- non-crystalline SiO₂ with 4.1 surface OH per nm², reaction O-H* + SiH3(NSi2H6) → O-SiH2(NSi2H6)* + H2 (first ligand exchange), cell cross-section 1.45 nm² parallel to the surface: r²SCAN+rVV10 (remark: one patch of a glass that a learned potential made) transition-state Bader charge of the reacting Si atom 3.00 e
- β-Si₃N₄(0001) with 6.0 × 10¹⁴ Cl/cm² and 6.0 × 10¹⁴ NH/cm², etch step (*N)2(*NH)SiCl + HF(g) → (*N)2(*NH)SiF + HCl(g) (HF replacing Cl), computational cell spanning 1.50 nm² in the surface plane: r²SCAN+rVV10 (remark: charges from the smooth valence density) transition-state Bader charge q of the reacting silicon atom 2.96 e, transition-state Bader charge q of the reacting chlorine atom -0.65 e, transition-state Bader charge q of the reacting fluorine atom -0.81 e, transition-state Bader charge q of the reacting hydrogen atom 0.70 e
- otherwise H-covered 4H-SiC(0001), reaction C2H2(g) → C2H2* (addition to dangling bonds; one C atom bonds to the bare site) at a bare Si atom, a neighbouring Si bears H, 0.98 nm² cell: r²SCAN+rVV10 transition-state Bader charge of the reacting Si atom 2.21 e, transition-state Bader charge of the reacting C atom -0.14 e